β-Si3N4 in #176, oxygen-phosphorus pair (O_N–P_Si), defect charge -1, S = 1/2, N position (3 × Si, d_avg = 1.73 Å), ~C1 point symmetry; r²SCAN on HSE06 geometries (remark: this charge is never the stable one); spin population summed over all N atoms: 0.32 electrons; spin population summed over all O atoms: 0.00 electrons; spin population summed over all P atoms: 0.57 electrons; spin population summed over all Si atoms: 0.11 electrons
sinoite (Si2N2O), titanium at the silicon position (Ti_Si), q = -1, S = 1/2, approximately C1 symmetry; hybrid DFT (HSE06); spin population summed over all N atoms: 0.07 electrons; spin population summed over all O atoms: 0.02 electrons; spin population summed over all Si atoms: 0.04 electrons; spin population summed over all Ti atoms: 0.88 electrons